{"formula": "Y6Te2S", "sg": "C2/m", "xc": "PET-MAD-S 1.6 (machine-learned potential)", "remark": "doubtful: the cell's symmetry or starting geometry may have kept it from a lower structure", "formation enthalpy [eV atom⁻¹]": -1.11}
{"formula": "Cu₆Co₃TiZr₂", "sg": "Fmmm, No. 69", "case": "+1.6% (001) biaxial strain", "xc": "PBEsol", "mean atomic volume [Å3/atom]": 13.0}
{"formula": "Al₂LuYO₆", "sg": "P3̄m1, No. 164", "case": "uniaxially strained by -1% along [11̄00]", "xc": "PBEsol", "calculated VBM–CBM gap [eV]": 3.50}
{"formula": "NiCo4Ga3", "sg": "P4/mmm", "xc": "PET-OMat-S (machine-learned potential)", "bulk elastic modulus [GPa]": 172}
{"formula": "C₇H₇Cl₂CuN₇", "sg": "P1̄, No. 2", "case": "under 1.5 GPa", "xc": "PBEsol+SOC", "net spin moment [μB per atom]": 0.04}
{"formula": "C6H4BBrO2", "sg": "C2/c", "case": "-2.25% biaxial strain in the (001) plane", "xc": "rVV10", "calculated VBM–CBM gap [eV]": 3.47}
{"formula": "Bi₂TeO₆", "sg": "Cmce, No. 64", "case": "-3% (100) biaxial strain", "xc": "r2SCAN50", "calculated minimum direct band gap [eV]": 5.913}
{"formula": "YbRuSe3", "sg": "Pnma", "xc": "SevenNet-0 (machine-learned potential)", "remark": "doubtful: it relaxed to a cell whose proportions differ from the given one's by over 8%; without LO-TO splitting", "highest-frequency Γ mode without LO–TO splitting [1/cm]": 221}
{"formula": "V₂RbS₂O", "sg": "P4/mmm, No. 123", "case": "lattice fixed to that of CsV₂S₂O", "xc": "MACE-MPA-0 (machine-learned potential)", "bulk elastic modulus [GPa]": 28}
{"formula": "ordered Zn₀.₂Cd₀.₈S₀.₈Se₀.₂", "sg": "P1, No. 1", "case": "uniaxially strained by -0.5% along [010]", "xc": "PET-OMAD-S (machine-learned potential)", "mean atomic volume [Å3/atom]": 24.1}
{"formula": "YNi4B", "sg": "P6/mmm", "case": "+1% biaxial strain in the (0001) plane, other dimensions held", "xc": "PBEsol", "density of electronic states g(E) within roughly 0.4 eV on either side of the Fermi level [states/eV per atom]": 0.598, "energy relative to the unstrained structure [meV atom⁻¹]": 2.778, "average of the two in-plane principal stresses (tension taken as positive) [GPa]": 3.753}
{"formula": "Hf2Au4Cd3", "sg": "P-3m1", "xc": "PET-MAD-S 1.6 (machine-learned potential)", "Voigt–Reuss–Hill shear modulus [GPa]": 27.06, "VRH Young's modulus [GPa]": 75.05, "second-order elastic constant C11 [GPa]": 175.8, "second-order elastic constant C12 [GPa]": 91.54, "second-order elastic constant C13 [GPa]": 80.76, "second-order elastic constant C33 [GPa]": 144.4}
{"formula": "In5GaP6", "sg": "P3m1", "xc": "WC", "remark": "doubtful: it includes the strain energy of another functional's geometry", "formation enthalpy [eV atom⁻¹]": -0.23}
{"formula": "SnPd₅Re", "sg": "P4/mmm, No. 123", "xc": "r2SCAN", "formation enthalpy [eV atom⁻¹]": -0.01}
{"formula": "Al₃NiHf₂", "sg": "R3̄m, No. 166", "xc": "TM", "formation enthalpy [eV atom⁻¹]": -0.55}
{"formula": "Fe₂SrSe₆", "sg": "P3̄1m, No. 162", "case": "under 1.5 GPa", "xc": "PBEsol", "remark": "doubtful: the cells may differ in a second way, such as a distortion that only some of them made, so their differences needn't come from the stated change", "lattice parameter a [Å]": 6.647, "cell length c [Å]": 4.951, "ρ_calc [g cm⁻³]": 5.901, "mean nearest-neighbour (NN) spacing [Å]": 2.446, "minimum distance from Fe to its nearest neighbors [Å]": 2.381, "distance from Fe to its farthest first-shell neighbor [Å]": 2.381}